| crystal | space group | method | result |
|---|---|---|---|
| Mg1 Mo1 O6 Pt1 | P312, trigonal | DD-r²SCANH with spin-orbit coupling | DD-r2SCANH minimum direct gap minus fundamental gap 0.00 eV |
| O48 Pb16 Pd1 Ti12 Zr3 | P4mm, tetragonal | r²SCANh | calculated energy gap including spin-orbit interaction 1.90 eV; ρ_calc 8.03 g cm⁻³ |